First-principles data

| Formula | Case | Theory | Remark | Shortest bond length Ta-Ta [Å] | Longest bond length Ta-Ta [Å] | Shortest bond length Ta-Cl (to the adsorbate) [Å] | Longest bond length Ta-Cl (to the adsorbate) [Å] | Bond length Ta-Si (to the adsorbate) [Å] |
|---|---|---|---|---|---|---|---|---|
| adsorbate-free Ta (110) facet | surface Ta atom (bonded to 10 Ta, and to 2 Cl and Si of the adsorbate; 0.2 Å above the adsorbate-free surface's top heavy atom; one of 3 alike) beside reacted Si2Cl6 (split into ClSi (on Ta), 5 × Cl (on Ta) and Si (on Ta)), coverage 0.81 per nm² | r2SCAN+rVV10 | other products may be lower | 2.84 | 3.40 | 2.58 | 2.64 | 2.84 |